* rhodium aluminide (RhAl) (Pm-3m), substitutional cobalt on the aluminum site (Co(Al)): RPBE on r²SCAN geometries (remark: not checked against measurements) Co impurity formation energy, referenced to bulk Co and bulk Al 2.09 eV